DFT results

- pristine (010) facet of Pnma NiSi (smallest lattice constant b), F atom (in F5W; bonded to W, and to Si of the surface) of reacted WF6 (split into F5W (on Si) and F (on Si)), coverage 0.89 per nm²: r2SCAN ΔSCF on r2SCAN+rVV10 geometries (remark: its lab check passed, but had no case like this; the thin slab distorts; the surface is metastable, as it has a lower form; other products may be lower) binding energy Eb of the fluorine 1s level with respect to the Fermi energy after calibration to one experimental line 686.08 eV